DFT results

Crystal; Space group; System; Method; Remark; Result
ZnO, layered hexagonal, buckling suppressed by constraint, Mg dopant on 50% of cation sites; -; in-plane lattice fixed to that of wurtzite (0001) at +1% biaxial strain, one Zn24Mg24O48 special quasirandom structure; HSE06 on r2SCAN+rVV10 geometries; this method missed its lab check; computed band gap (counting any defect levels) 4.0 eV
amorphous Si2N2O with surface coverages of 1.7 nm⁻² for NH2, 3.4 nm⁻² for OH and 3.4 nm⁻² for NH; -; reaction O-H* + MoCl5 → O-MoCl4* + HCl, lateral cell area: 1.18 nm²; optB88-vdW//r2SCAN+rVV10; "r2SCAN+rVV10 missed its lab check on barriers; includes a surface proton's move; its edge-sharing tetrahedra may be unusually reactive; one patch of a glass that a learned potential made; the products lie above the transition state; the saddle may be that of another motion; the slab has a lower form"; activation barrier (from the adsorbed state) 0.51 eV
near-interface interstitial H atom in the Al2O3-on-GaN(0001) stack; -; GaN side of interface 2, 5.1 Å in, N face (000-1) against Al2O3, bonds to 1 N when q = +1, to 3 Ga when q = -1; HISS; "one site in one model; the same calculation in HSE06 missed its lab check"; effective correlation energy U (charge 0) -1.97 eV
monoclinic ZrO2; P21/c, no. 14; N interstitial (N_i), charge +3, atom: N with 2 O at 1.27 to 1.29 Å and 2 Zr at 2.46 to 2.70 Å, part of the defect; r2SCAN; -; Bader charge of N (ground state) 0.54 e
Ru(EtCp)2 adsorbed on AlN(0001), with NH2 on three in four of the top Al atoms and NH3 on the rest; -; coverage 1.00 per nm², intact; RPBE-D3//r2SCAN+rVV10; "not checked against measurements; the slab has an unscreened polarization field"; adsorption energy (negative if bound) -0.72 eV
amorphous phase of In-Ga-Zn-O with 4:2:3 cation stoichiometry; -; "O atom (bonded to 1 In, 1 Ga and 1 Zn; 3.20 Å from the defect) at interstitial H (charge +1; as a hydroxyl; nearest metals Zn at 2.4 Å, Zn at 2.5 Å, Zn at 2.6 Å, In at 2.8 Å and In at 3.6 Å)"; r2SCAN; "such values missed their lab check; a learned potential made the glass; includes a lasting rearrangement of the glass"; "quadrupole coupling C_Q of ¹⁷O 3.58 MHz; field-gradient asymmetry η 0.45"
gas-phase reaction NbCl4(OiPr) → NbCl4 + OiPr; -; -; a collision-limit estimate on CCSD(T)//PBE0-D3(BJ); not checked against measurements; "log10 of an upper bound on the high-pressure rate constant in s⁻¹ (200 °C) -18.2; log10 of an upper bound on the high-pressure rate constant in s⁻¹ (300 °C) -11.5; log10 of an upper bound on the high-pressure rate constant in s⁻¹ (400 °C) -6.9"
Al(CH2CHCH2)I2 adsorbed on the Al/Co-terminated CoAl(110) surface; -; -; optB88-vdW//rev-vdW-DF2; "the same calculation in rev-vdW-DF2 missed its lab check on binding energies; an adsorbate has partly split; close to its periodic image, so may depend on the cell's size; some starts fell apart, so it may be short-lived"; "harmonic free energy of adsorption at 10 Pa (200 °C) -1.76 eV; harmonic free energy of adsorption at 10 Pa (300 °C) -1.44 eV; harmonic free energy of adsorption at 10 Pa (400 °C) -1.12 eV"